the gas-phase reaction Hf(CH3O)(MeCp)2(CH3) + cyclo[OSiH2OSiH2] → Hf(OSiH2OSiH2OCH3)(MeCp)2(CH3), second reactant: a molecular model of a siloxane ring of two Si; surface modeled: silica by PW6B95-D3(BJ)//ωB97X-D3(BJ) (remark: not checked against measurements) => relative enthalpy ΔH of the singlet TS in step 2 of 2 at 298 K (separated reactants as zero) -104.5 kJ/mol
WF6 + Al(CH3)2Cl → WClF5 + Al(CH3)2F (gas-phase ligand exchange) by ωB97M-V//ωB97X-D3(BJ) (remark: not checked against measurements) => relative enthalpy ΔH of the singlet TS in step 1 of 2 at 298 K (separated reactants as zero) -0.1 kJ/mol
TiI4 + BCl3 → TiClI3 + BCl2I (gas-phase ligand exchange) by PBE0-D3(BJ)//ωB97X-D3(BJ) (remark: not checked against measurements) => relative enthalpy ΔH of the singlet TS in step 2 of 2 at 298 K (separated reactants as zero) 46.3 kJ/mol
the gas-phase ligand exchange MoH2Cp2 + AlH3 → MoH3Cp + AlH2Cp by ωB97M-V//ωB97X-D3(BJ) (remark: not checked against measurements) => relative enthalpy ΔH of the singlet TS in step 1 of 2 at 298 K (separated reactants as zero) 85.6 kJ/mol